B–F bond scission in adsorbed BF on Mo(321) with a B precoverage of 23.4 × 10^14 cm⁻², in-plane cell area 1.11 nm²
functional: harmonic transition-state theory on r2SCAN+rVV10//rev-vdW-DF2
remark: the same calculation in rev-vdW-DF2 missed its lab check on clean surfaces' barriers; the layer has a lower arrangement that the search missed
log10 of the forward rate constant in s⁻¹ (200 °C): 0.1
log10 of the forward rate constant in s⁻¹ (300 °C): 2.2
log10 of the forward rate constant in s⁻¹ (400 °C): 3.8

the reaction CN* → C* + N* on Ni/Si-terminated NiSi(111)
functional: harmonic transition-state theory on optB88-vdW//rev-vdW-DF2
remark: the same calculation in rev-vdW-DF2 missed its lab check on barriers
log10 of the forward rate constant in s⁻¹ (200 °C): -2.9
log10 of the forward rate constant in s⁻¹ (300 °C): -0.5
log10 of the forward rate constant in s⁻¹ (400 °C): 1.3

SiHF₂* → SiHF* + F* step on the Si-terminated PtSi(011) slab (axes b < a < c)
functional: harmonic transition-state theory on r2SCAN+rVV10//rev-vdW-DF2
remark: the same calculation in rev-vdW-DF2 missed its lab check on barriers
log10 of the forward rate constant in s⁻¹ (200 °C): 5.4
log10 of the forward rate constant in s⁻¹ (300 °C): 6.6
log10 of the forward rate constant in s⁻¹ (400 °C): 7.4
log10 of the backward rate constant in s⁻¹ (300 °C, per site at unit coverages): 5.2

the reaction Rh(CH2CHCHCH2)(Cp)* + O* → Rh(Cp)* + CH2CHCHCH2O* on Rh(211)
functional: harmonic transition-state theory on RPBE//rev-vdW-DF2
remark: the path may rise further; a much lower path may exist; only an estimate, as no saddle converged
log10 of the forward rate constant in s⁻¹ (200 °C, per site at unit coverages): -4.1
log10 of the forward rate constant in s⁻¹ (300 °C, per site at unit coverages): -1.2
log10 of the forward rate constant in s⁻¹ (400 °C, per site at unit coverages): 0.8
log10 of the backward rate constant in s⁻¹ (300 °C, per site at unit coverages): -7.1

reaction Ru(chd)(CO)* → Ru(CO)* + chd* on Ru(10-15), chd: 1,3-cyclohexadiene
functional: harmonic transition-state theory on rev-vdW-DF2
remark: this method missed its lab check on barriers
log10 of the forward rate constant in s⁻¹ (200 °C): 6.6
log10 of the forward rate constant in s⁻¹ (300 °C): 7.9
log10 of the forward rate constant in s⁻¹ (400 °C): 8.8
log10 of the backward rate constant in s⁻¹ (300 °C, per site at unit coverages): 4.8

SiI₂OC(CH₃)(CHC(CH₃)(O))_ad → acac_ad + SiI₂_ad on RuSi(110) (CsCl prototype, Ru/Si termination), acac: acetylacetonate
functional: harmonic transition-state theory on RPBE//rev-vdW-DF2
log10 of the forward rate constant in s⁻¹ (200 °C): -0.3
log10 of the forward rate constant in s⁻¹ (300 °C): 1.9
log10 of the forward rate constant in s⁻¹ (400 °C): 3.5
log10 of the backward rate constant in s⁻¹ (300 °C, per site at unit coverages): 8.7

the reaction AlI4* → AlI3* + I* on Al-terminated γ-TiAl(110)
functional: harmonic transition-state theory on rev-vdW-DF2
remark: this method missed its lab check on barriers; a reactant or product has no intact minimum
log10 of the forward rate constant in s⁻¹ (200 °C): 11.8
log10 of the forward rate constant in s⁻¹ (300 °C): 11.8
log10 of the forward rate constant in s⁻¹ (400 °C): 11.9

the reaction IrF* → Ir* + F* on Ir(211) precovered with 16.4 B per nm², 1.09 nm² cell
functional: harmonic transition-state theory on rev-vdW-DF2
remark: this method missed its lab check on clean surfaces' barriers; the saddle has no imaginary mode on a rigid slab; the surface itself rearranges
log10 of the forward rate constant in s⁻¹ (200 °C): 5.6
log10 of the forward rate constant in s⁻¹ (300 °C): 6.7
log10 of the forward rate constant in s⁻¹ (400 °C): 7.4

elementary step SiCH₃* → CH₃* + Si* on the Si-terminated (101̄2) surface of NbSi₂
functional: harmonic transition-state theory on rev-vdW-DF2
remark: this method missed its lab check on barriers; the surface itself rearranges
log10 of the forward rate constant in s⁻¹ (200 °C): -5.0
log10 of the forward rate constant in s⁻¹ (300 °C): -1.9
log10 of the forward rate constant in s⁻¹ (400 °C): 0.2
log10 of the backward rate constant in s⁻¹ (300 °C, per site at unit coverages): 0.8

SiClI* → SiI* + Cl* on C49 TiSi₂(021) (Si-terminated, a < c < b setting)
functional: harmonic transition-state theory on optB88-vdW//rev-vdW-DF2
remark: the same calculation in rev-vdW-DF2 missed its lab check on barriers; the saddle has no imaginary mode on a rigid slab; the surface itself rearranges
log10 of the forward rate constant in s⁻¹ (200 °C): 10.2
log10 of the forward rate constant in s⁻¹ (300 °C): 10.6
log10 of the forward rate constant in s⁻¹ (400 °C): 10.8
log10 of the backward rate constant in s⁻¹ (300 °C, per site at unit coverages): 5.2

reaction Mo(N(CH3)2)2(NH2)* → Mo(N(CH3)2)2(NH)* + H* on Mo/N-terminated β-Mo2N(001)
functional: harmonic transition-state theory on RPBE//rev-vdW-DF2
log10 of the forward rate constant in s⁻¹ (200 °C): -3.2
log10 of the forward rate constant in s⁻¹ (300 °C): -0.5
log10 of the forward rate constant in s⁻¹ (400 °C): 1.4
log10 of the backward rate constant in s⁻¹ (300 °C, per site at unit coverages): 3.0

reaction of adsorbed HCl with adsorbed O to give adsorbed OH and adsorbed Cl on the (110) surface of CoSi₂ terminated by both Co and Si
functional: harmonic transition-state theory on RPBE//rev-vdW-DF2
remark: a lower minimum lies just before the saddle
log10 of the forward rate constant in s⁻¹ (200 °C, per site at unit coverages): 12.6
log10 of the forward rate constant in s⁻¹ (300 °C, per site at unit coverages): 12.4
log10 of the forward rate constant in s⁻¹ (400 °C, per site at unit coverages): 12.2

elementary step CCCH₂O* + O* → CCCHO* + OH* on Cu(111)
functional: harmonic transition-state theory on rev-vdW-DF2
remark: this method missed its lab check on barriers
log10 of the forward rate constant in s⁻¹ (200 °C, per site at unit coverages): 5.9
log10 of the forward rate constant in s⁻¹ (300 °C, per site at unit coverages): 7.1
log10 of the forward rate constant in s⁻¹ (400 °C, per site at unit coverages): 7.9
log10 of the backward rate constant in s⁻¹ (300 °C, per site at unit coverages): 2.3

reaction Ti(N(CH3)2)2Cl* + Al(CH3)3Cl* → Ti(N(CH3)2)2(CH3)Cl* + Al(CH3)2Cl* on Al-terminated Al3Ti(110)
functional: harmonic transition-state theory on optB88-vdW//rev-vdW-DF2
remark: the same calculation in rev-vdW-DF2 missed its lab check on barriers
log10 of the forward rate constant in s⁻¹ (200 °C, per site at unit coverages): -0.3
log10 of the forward rate constant in s⁻¹ (300 °C, per site at unit coverages): 1.7
log10 of the forward rate constant in s⁻¹ (400 °C, per site at unit coverages): 3.2

SiHF₂(a) → SiF₂(a) + H(a) on the Si-terminated (110) face of Mo₃Si
functional: harmonic transition-state theory on optB88-vdW//rev-vdW-DF2
remark: the same calculation in rev-vdW-DF2 missed its lab check on barriers
log10 of the forward rate constant in s⁻¹ (200 °C): 9.4
log10 of the forward rate constant in s⁻¹ (300 °C): 10.0
log10 of the forward rate constant in s⁻¹ (400 °C): 10.5
log10 of the backward rate constant in s⁻¹ (300 °C, per site at unit coverages): 12.9

CCHCHC dissociation into CHCHC and atomic C on the Al-terminated (001) surface of θ-CuAl₂
functional: harmonic transition-state theory on RPBE//rev-vdW-DF2
log10 of the forward rate constant in s⁻¹ (200 °C): 0.9
log10 of the forward rate constant in s⁻¹ (300 °C): 3.1
log10 of the forward rate constant in s⁻¹ (400 °C): 4.6
log10 of the backward rate constant in s⁻¹ (300 °C, per site at unit coverages): 3.3